Formula, Symmetry, Case, Theory, Remark, Initial-state Mg 2p binding-energy shift from the perfect crystal (one atom 2.3 Å from the defect's centre) [eV], Initial-state Mg 2p binding-energy shift from the perfect crystal (one atom 2.4 Å from the defect's centre) [eV], Initial-state Mg 2p binding-energy shift from the perfect crystal (one atom 3.1 Å from the defect's centre) [eV], Initial-state Mg 2p binding-energy shift from the perfect crystal (one atom 3.5 Å from the defect's centre) [eV], Initial-state Mg 2p binding-energy shift from the perfect crystal (one atom 3.6 Å from the defect's centre) [eV], "Initial-state Mg 2p binding-energy shift from the perfect crystal (one atom 3.7 Å from the defect's centre, the lower in value of 2 sorts there) [eV]"
MgO, Fm-3m, "B on Mg's site next to Sc on Mg's site, charge 0", r2SCAN, "such values missed their lab check, which had only other elements", 0.43, 0.43, -0.01, -0.57, 0.11, -0.57